Calculated properties

Q: What does OFR2 give for Ga<sub>2</sub>NiCo<sub>4</sub>Ru in R-3m, No. 166 (remark: doubtful: it includes the strain energy of another functional's geometry)?
A: The formation energy is -0.07 eV atom⁻¹.